Simulation summary

| Compound | Method | Remark | Lowest optical phonon at the zone centre (negative if imaginary) [cm⁻¹] |
|---|---|---|---|
| epsilon-Fe | PBE | doubtful | 234.9 |